DFT results

amorphous Hf62La38 oxide; r2SCAN+rVV10 (remark: a learned potential made the glass; this method failed its lab check; its conductivities tend to be low); Allen-Feldman thermal conductivity at 100 K: 0.418 W/(m·K); Allen-Feldman thermal conductivity at 150 K: 0.559 W/(m·K); Allen-Feldman thermal conductivity at 200 K: 0.661 W/(m·K); Allen-Feldman thermal conductivity at 250 K: 0.732 W/(m·K); Allen-Feldman thermal conductivity at 400 K: 0.841 W/(m·K); Allen-Feldman thermal conductivity at 500 K: 0.874 W/(m·K)